Computed values

When the Au_i defect in α-quartz SiO2 [P3221, No. 154] (charge 0, spin 1/2, about C1 symmetry, nucleus: O with 2 Si at 1.63 to 1.64 Å and 1 Au at 2.33 Å, 2.33 Å from the atom with the most spin) is calculated with HSE (remark: this charge is never the stable one), the isotropic ¹⁷O hyperfine coupling a is -39.2 MHz, the axial ¹⁷O hyperfine coupling b (A∥ = a + 2b) is -5.83 MHz, the quadrupole coupling eQVzz/h of ¹⁷O is -5.31 MHz, the field-gradient asymmetry η is 0.64, the net spin on the atom (in its Voronoi cell) is 0.040 electrons and the net s spin on the atom (in its PAW sphere) is 0.004 electrons.